First-principles data

According to PBEsol, monoclinic Bi1 Ir1 Sb1 [P2_1/c] (remark: without LO-TO splitting) has a maximum zone-center phonon frequency (no LO-TO splitting) of 229 1/cm.
At the PBEsol level, tetragonal Hf4 Mo1 Pd3 [P4/mmm] (remark: without LO-TO splitting) shows a maximum zone-center phonon frequency (no LO-TO splitting) of 200 1/cm.
According to SevenNet-l3i5 (machine-learned potential), tetragonal Fe5 Ni1 Pd1 Pt3 [P4mm] (remark: without LO-TO splitting) has a maximum zone-center phonon frequency (no LO-TO splitting) of 334 1/cm.
According to rVV10, monoclinic Ca1 Cl2 O2 Pb2 [C2/m] (remark: without LO-TO splitting) has a maximum zone-center phonon frequency (no LO-TO splitting) of 432 1/cm.
At the PBEsol level, trigonal Au1 Cu1 Pd2 Sn4 [P-3m1] (remark: without LO-TO splitting) shows a maximum zone-center phonon frequency (no LO-TO splitting) of 221 1/cm.
According to SevenNet-l3i5 (machine-learned potential), monoclinic Au3 Ca2 Pd2 [C2/m] (remark: without LO-TO splitting) has a maximum zone-center phonon frequency (no LO-TO splitting) of 188 1/cm.
According to PET-OMat-S (machine-learned potential), tetragonal Al1 Cu4 Y5 [P4/mmm] (remark: without LO-TO splitting) has a maximum zone-center phonon frequency (no LO-TO splitting) of 235 1/cm.
At the PET-OMat-S (machine-learned potential) level, tetragonal Al4 Hf1 Ir5 [P4/mmm] (remark: without LO-TO splitting) shows a maximum zone-center phonon frequency (no LO-TO splitting) of 424 1/cm.